{"compound": "BiMgBa2Sb", "space_group": "Cmc2_1", "system": "holes", "method": "r2SCAN+SOC", "remark": "The undoped crystal's own electrons and holes change the coefficient by 10 μV/K or more up to 10¹⁸ per cm³ at 900 K, and the second set's often at heavier doping and lower temperature too. Those values hang on the gap, and on giving electrons and holes the same relaxation time. r2SCAN usually makes a gap too narrow. HSE06 gives these bands a gap of 0.82 eV", "Seebeck coefficient at 300 K (doping 1e+18 per cm³) [μV/K]": 416, "Seebeck coefficient at 300 K (doping 1e+19 per cm³) [μV/K]": 233, "Seebeck coefficient at 300 K (doping 1e+20 per cm³) [μV/K]": 97, "Seebeck coefficient at 300 K (doping 1e+21 per cm³) [μV/K]": 21}
{"compound": "YAgMgTe3", "space_group": "P21/m", "system": "electrons", "method": "r2SCAN+SOC", "remark": "The undoped crystal's own electrons and holes change the coefficient by 10 μV/K or more up to 10¹⁹ per cm³ at 900 K, and the second set's often at heavier doping and lower temperature too. Those values hang on the gap, and on giving electrons and holes the same relaxation time. r2SCAN usually makes a gap too narrow. HSE06 gives these bands a gap of 0.89 eV", "Seebeck coefficient at 300 K (doping 1e+18 per cm³) [μV/K]": -413, "Seebeck coefficient at 300 K (doping 1e+19 per cm³) [μV/K]": -220, "Seebeck coefficient at 300 K (doping 1e+20 per cm³) [μV/K]": -67}
{"compound": "AgTlI2", "space_group": "I4/mcm", "system": "holes", "method": "HSE06+SOC", "Seebeck coefficient at 300 K (doping 1e+18 per cm³) [μV/K]": 423, "Seebeck coefficient at 300 K (doping 1e+19 per cm³) [μV/K]": 232, "Seebeck coefficient at 300 K (doping 1e+20 per cm³) [μV/K]": 85, "Seebeck coefficient at 300 K (doping 1e+21 per cm³) [μV/K]": 62}
{"compound": "SiSe2", "space_group": "P2_1/c", "system": "holes", "method": "HSE06+SOC", "Seebeck coefficient at 300 K (doping 1e+18 per cm³) [μV/K]": 717, "Seebeck coefficient at 300 K (doping 1e+19 per cm³) [μV/K]": 518, "Seebeck coefficient at 300 K (doping 1e+20 per cm³) [μV/K]": 320, "Seebeck coefficient at 300 K (doping 1e+21 per cm³) [μV/K]": 123}